First-principles data

r²SCAN gives Ge substituting for Bi in Zn2BiVO6 (space group P-1) (1 in 4) a net spin magnetisation per cell of 1 Bohr magnetons and a largest local spin magnetic moment μ_spin of 0.165 Bohr magnetons.

TM predicts that a sheet of SnZnTe2 (space group P63mc) (2 layers) has a computed band gap of 0.26 eV.

BEEF-vdW gives hexagonal Nb2PtAl3 (space group P63/mmc) a computed band gap of 0.00 eV.

HSE gives O substituting for Cl in Fr2AgInCl6 (space group Fm-3m) (1 in 24) (remark: doubtful: the run may have ended in a false, metastable or unconverged electronic or spin state) a computed maximum bandgap in the neighbourhood of the Fermi energy of 2.054 eV, a computed highest occupied to lowest unoccupied eigenvalue gap of 0.000 eV and a largest local spin magnetic moment μ_spin of 0.807 Bohr magnetons.